DFT results

Ga8S8SeTe3 [Pmm2, no. 25] by HSE06 → energy of mixing ΔE_mix (reference states: Ga2S2Te and Ga2S2Se, both in space group I41md) 1.927 meV atom⁻¹